Within DFT-r2SCAN, ZrTa3Co2 in Fmm2 is found to have a plasma frequency of 2.98 eV, a rms Fermi velocity of 2.45 ×10⁵ m/s, a resistivity times mean free path of 15.0 ×10⁻¹⁶ Ω m², a lowest plasma frequency of 2.62 eV, a highest plasma frequency of 3.22 eV and a resistivity times mean free path along best axis of 12.9 ×10⁻¹⁶ Ω m².

Sr2RhHfO6 in Fm-3m was studied in DFT-r2SCAN, where its sizes of spin moments (with spin-orbit coupling, Rh) equals 0.49 μB and its net spin moment (with spin-orbit coupling) equals 0.97 μB per formula unit.

NaTlSr2Br6 in R3 was studied in DFT-HSE06, where its calculated band gap equals 4.88 eV.

Within r2SCAN+rVV10, Fr3Cl2F in P-3m1 is found to have a volume of 37.9 Å³/atom.